Computed values

r2SCAN predicts that a Pt2Si contact to InAlAs2(001) has a specific interface energy γ_i of 0.68 J/m^2.
r2SCAN predicts that a ScNi contact to InAlAs2(110) has a specific interface energy γ_i of -0.50 J/m^2.
r2SCAN predicts that a Ni3Sn4 contact to α-Ga2O3(0001) has a specific interface energy γ_i of 1.38 J/m^2.
r2SCAN gives a Mo3Os contact to InAlP2(001) a specific interface energy γ_i of 0.82 J/m^2.
r2SCAN predicts that a ScSi contact to Si(111), with B segregated at the interface has a specific interface energy γ_i of 1.10 J/m^2.
r2SCAN gives a Sc3Si5 contact to N-terminated diamond(110) a specific interface energy γ_i of 5.22 J/m^2.
r2SCAN predicts that Eu on Ge(110) has a specific interface energy γ_i of -2.02 J/m^2.
r2SCAN gives a Nb3Pt contact to c-BN(001) a specific interface energy γ_i of 2.95 J/m^2.